Formula	Case	Method	Remark	Result
amorphous 5:1:6 indium-gallium-zinc oxide	O atom (bonded to 3 In and 1 Zn at 2.01 to 2.55 Å), defect-free quenched configuration #6	r2SCAN meta-GGA	such values missed their lab check; a learned potential made the glass	nuclear quadrupole coupling constant C_Q of ¹⁷O 1.03 MHz; asymmetry parameter η of the electric field gradient tensor 0.50
diffusion of the pair of substitutional Cl and a vacancy on Co sites along the coincidence interface of Si-terminated CoSi2(111) with β-Si3N4(0001)	matched at 4:1 surface cells, rotated by 0°, Si3N4 strained by -1.2% and -1.2%	RPBE	the same calculation in r2SCAN missed its lab check; an idealized interface; a path might leave an antisite behind; depends on the coverage, as the cell is narrow	lowest-direction migration energy relative to bulk 0.22 eV; migration barrier in the easiest direction minus the bulk's, plus the segregation energy -1.02 eV